Simulation summary

[DFT (LDA)] orthorhombic Co3Cu2Mo2Rh (C222): density of states within about 0.4 eV of the Fermi level = 0.786 states/eV per atom
[hybrid DFT (HSE06)] AuCuIn (I4mm), (100) surface, 8.5 Å film (remark: doubtful): density of states within about 0.2 eV of the Fermi level = 0.284 states/eV per atom
[r2SCAN+rVV10] 3C-carborundum, point defect Te_{Si}, sublattice concentration 1/16 (remark: doubtful: it includes the strain energy of another functional's geometry): substitution energy = 7.11 eV
[MACE-MPA-0 (machine-learned potential)] trigonal Ba2MgSn6 (P-3m1): elastic constant C44 = 14.99 GPa, Poisson's ratio (Hill average) = 0.304, longitudinal speed of sound in a polycrystal = 3.091 km/s, transverse speed of sound in a polycrystal = 1.641 km/s, elastic Debye temperature = 174.4 K
[DFT-PBEsol] monoclinic MoN2Ti3(100) (C2/m), 8.5 Å thick layer: surface energy = 1.93 J/m²
[PET-MAD-S 1.6 (machine-learned potential)] tetragonal HfPd2Si2 (I4/mmm): lowest optical phonon at the zone centre (negative if imaginary) = 87.93 cm⁻¹
[AM05] tetragonal PtRh2Sn (P4/mmm), neutral point defect Va_{Sn}, 32-atom supercell: density of states within about 0.4 eV of the Fermi level = 0.987 states/eV per atom
[DFT (r2SCAN)] tetragonal Co2NiPt (P4/mmm), neutral point defect Va_{Co}, 32-atom cell, chemical potentials of the pure elements: formation energy = 1.68 eV
[DFT (LDA)] AlCo2NiPt2, (110) thin film, approximately 8 Å thick, with Cu on the outermost Al sites: net magnetic moment = 0.65 μB per atom
[RS-DDH] monoclinic MgO4Sn2Zn (Pm), neutral point defect Va_{Zn}, 32-atom supercell: computed widest gap near the Fermi level = 1.217 eV, computed gap between filled and empty levels = 0.901 eV
[GAM] D019 Fe3Ga (P63/mmc), (10-10) surface, 13.2 Å film: net magnetic moment = 1.87 μB per atom
[PET-MAD-S 1.6 (machine-learned potential)] triclinic La4P2SeSi (P-1): formation energy = -1.66 eV per atom
[DFT (r2SCAN)] orthorhombic CaMg2O7Ti2 (Imm2), neutral point defect Ti_{i}, 24-atom supercell (remark: doubtful: the moment doesn't fit the electron count, so bands are partly filled on this k-mesh): net spin moment of the cell = 3.25 μB, largest spin moment on one atom = 0.719 μB
[DFT-PBEsol] Hf2AlB6, (10-10) film, about 9 Å thick ({11-20} on the underlying hexagonal axes), with Zr for the outermost Hf (remark: doubtful): density of states within about 0.2 eV of the Fermi level = 0.355 states/eV per atom
[r2SCAN+D3(BJ)] orthorhombic barium vanadium trisulfide(110) (C2221), 22.9 Å thick layer (remark: doubtful: the result may have an error that comes from the set-up or the analysis): ionization potential = 3.80 eV
[TASK] monoclinic Ga4Ge4STe3 (Pm): hole mass (harmonic mean over directions) = 0.278 m_e